Calculated properties

Fe4IrCoGe2 (space group P-4m2)
functional: rVV10
density of states within about 0.2 eV of the Fermi level: 0.498 states/eV per atom
spin polarisation near the Fermi level: 1.83 %
largest spin moment on one atom: 2.669 μB

Ir2Cu3Al3 (space group P3m1), +1% biaxial strain in the (0001) plane
functional: DFT-PBEsol
density of states within about 0.2 eV of the Fermi level: 0.320 states/eV per atom
energy relative to the unstrained cell: 2.509 meV/atom